A neutral Se vacancy in a sheet of CdSbSe3 (30-atom cell, from the pure elements) was studied in GGA-PBE (remark: doubtful: it includes the strain energy of another functional's geometry), where its ΔEf equals -0.4 eV.